Computed values

With r²SCAN, we obtain for an In atom (bonded to 5 O at 2.06 to 2.34 Å) in amorphous InGaZnO4 (defect-free, quenched sample 5) (remark: such values missed their lab check, which had only other elements; a learned potential made the glass) a ¹¹⁵In NMR quadrupolar coupling parameter C_Q of 195 MHz and an EFG tensor asymmetry of 0.40.